DFT results

CoLi2Ba2O2Se2 in I4/mmm
functional: r²SCAN
remark: doubtful: the cell isn't fully relaxed
volume: 19.2 Å³ per atom

Ba2STe in R3m
functional: LDA
volume: 47.3 Å³ per atom

Al5P4As in I-4m2
functional: GFN1-xTB (tight binding)
volume: 21.5 Å³ per atom

Pd2YAg in P4/mmm
functional: r²SCAN
volume: 18.5 Å³ per atom

Hf2BTe in R-3m
functional: r²SCAN
volume: 18.9 Å³ per atom

YZrSnC in P63mc
functional: r²SCAN
volume: 20.0 Å³ per atom

Mo2SeTe3 in Pm, uniaxial strain ε = -1.5% along [100]
functional: vdW-DF2
volume: 28.4 Å³ per atom

ZnNi2Sc3 in P4/mmm
functional: GGA-PBEsol
volume: 16.1 Å³ per atom

BeHgS2 in Pmc21
functional: HSE06
volume: 19.3 Å³ per atom

LiN3 in R-3m
functional: MS1
volume: 11.1 Å³ per atom

Hf3TaO in Pm-3m
functional: GGA-PBEsol
volume: 17.0 Å³ per atom

In2Sc3BiN6 in P3m1
functional: HSEsol
volume: 12.3 Å³ per atom

Li2RbCsTe2 in P4mm
functional: r2SCAN+D4
volume: 33.9 Å³ per atom

ZnSrOTe in P63mc
functional: r²SCAN
volume: 23.5 Å³ per atom

TiSi2C3 in P3m1, at 15 GPa
functional: PET-OMAD-S+D3(BJ) (machine-learned potential)
volume: 10.3 Å³ per atom

SnCaK2O4 in P2/m
functional: MACE-MPA-0+D3(BJ) (machine-learned potential)
volume: 15.0 Å³ per atom